At the DFT-PBE level, a neutral Ga vacancy in a sheet of GaTe (under +2.4% of biaxial strain in its plane, 36-atom cell) shows a height between the outermost atoms of 4.961 Å, a mean outward shift of the defect site's first shell of neighbours of 0.118 Å and a largest shift of a host atom of 0.708 Å.
According to DFT-r2SCAN, a neutral In vacancy defect (Vac_In) in a sheet of InSbSe3 (35-atom cell) has a height between the outermost atoms of 6.785 Å, a mean outward shift of the defect site's first shell of neighbours of -0.104 Å and a largest shift of a host atom of 0.479 Å.
According to DFT-PBEsol, a neutral S vacancy defect (Vac_S) (next to 3 W) in a sheet of W2MoS6 (tungsten molybdenum sulfide) (27-atom cell) has a height between the outermost atoms of 3.235 Å, a mean outward shift of the defect site's first shell of neighbours of -0.030 Å and a largest shift of a host atom of 0.074 Å.
At the DFT-PBE level, a Bi-on-Te substitution (Bi_Te) in a sheet of HfTeS2 (25% Bi) shows a height between the outermost atoms of 6.965 Å, a mean distance from the doped site to its 4 nearest neighbours of 2.971 Å and a change in area per atom of -1.759 %.
At the DFT-PBEsol level, a (001) film of lithium nitride hydride (about 10 Å thick, with Cu for the outermost Li) shows a height between the outermost atoms of 8.805 Å and a distance from a replaced site to the nearest atom of the rest of the film of 1.759 Å.
According to DFT-PBEsol, a neutral Ga vacancy in a sheet of InGaSe2 (48-atom cell) has a height between the outermost atoms of 3.902 Å, a mean outward shift of the defect site's first shell of neighbours of -0.317 Å and a largest shift of a host atom of 0.823 Å.
According to DFT-PBEsol, Al substituting for Cr in a sheet of GeCrTe3 (25% Al) has a height between the outermost atoms of 3.478 Å, a mean distance from the doped site to its 6 nearest neighbours of 2.803 Å and a change in area per atom of 0.688 %.
According to DFT-PBE, a neutral Cl vacancy defect (Vac_Cl) (next to 3 Y) in a sheet of YZrCl2 (yttrium zirconium chloride) (36-atom cell) has a height between the outermost atoms of 6.126 Å, a mean outward shift of the defect site's first shell of neighbours of 0.040 Å and a largest shift of a host atom of 0.062 Å.
At the DFT-PBE level, a Nb-on-W substitution (Nb_W) in a sheet of WSeTe (25% Nb) shows a height between the outermost atoms of 3.496 Å, a mean distance from the doped site to its 6 nearest neighbours of 2.685 Å and a change in area per atom of 2.983 %.
According to DFT-PBE, Te substituting for As in a sheet of Fe2AsI (25% Te) has a height between the outermost atoms of 3.868 Å, a mean distance from the doped site to its 4 nearest neighbours of 2.622 Å and a change in area per atom of 1.973 %.
At the DFT-PBEsol level, S substituting for Cl in a sheet of ZrCl (25% S) shows a height between the outermost atoms of 5.807 Å, a mean distance from the doped site to its 3 nearest neighbours of 2.503 Å and a change in area per atom of 1.692 %.
According to PBE+D3(BJ), a sheet of SbVSe4 in P2/m (1 layer) has a height between the outermost atoms of 3.141 Å and a lattice constant a of 3.556 Å.